Computed values

At the MACE-MPA-0 (machine-learned potential) level, Y3As2Bi (space group P-3m1) (P3m1-ordered, unlike-pair fraction 33%) shows a volume of 26.9 Å³/atom. At the SOGGA11 level, Fe6InSb (space group P4/mmm) (+3.6% biaxial strain parallel to (001)) shows a density of states within about 0.2 eV of the Fermi level of 0.867 states/eV per atom, a spin polarisation near the Fermi level of -26.89 %, a largest spin moment on one atom of 2.575 μB, an energy relative to the unstrained cell of 10.01 meV/atom and a mean in-plane stress, positive in tension of 2.776 GPa. At the BEEF-vdW level, Ti2AlN (space group P63/mmc) shows a density of states within about 0.2 eV of the Fermi level of 0.481 states/eV per atom. According to r2SCAN, RuTi2O6 (space group P312) (+1.5% biaxial strain parallel to (0001)) has a lattice constant a of 5.002 Å, a lattice constant c of 4.347 Å, a density of 5.162 g/cm³, a mean distance to the nearest neighbour of 1.978 Å, a shortest distance from Ru to its first shell of neighbours of 1.995 Å and a longest distance from Ru to its first shell of neighbours of 1.995 Å.